First-principles data

TaZrC₂ in R3̄m by HSE -> volume 11.8 Å³/atom
Al₄SrBaS₄Se₄ in C222, under an applied pressure of 2 GPa by r²SCAN -> volume 25.2 Å³/atom
In₅Cu₂Sr in C2/m by MACE-MPA-0 (machine-learned potential) -> volume 23.7 Å³/atom
RhFe₂Mo in I4/mmm by BEEF-vdW (remark: doubtful) -> volume 13.3 Å³/atom
Pt₃YP in I4mm by optB88-vdW -> volume 17.8 Å³/atom
K2InCl5 in C2 by GGA-PBEsol -> volume 34.2 Å³/atom
BaAgZn2Ga in Imm2, at 4 GPa by r²SCAN -> volume 21.2 Å³/atom
Ga₂NiRh₃ in P3̄m1 by HSE -> volume 13.2 Å³/atom
CoHfP in P6̄m2 by HISS+SOC -> volume 13.9 Å³/atom
Zn₄HgSe₂Te₃ in R3m by PET-MAD-S 1.6+D3(BJ) (machine-learned potential) -> volume 27.0 Å³/atom
YLaSb in P4/nmm by r²SCAN -> volume 31.4 Å³/atom
AuAgRh₂Hf₈ in I4/mmm, (110)-plane biaxial strain: -3% by r²SCAN-L -> volume 19.0 Å³/atom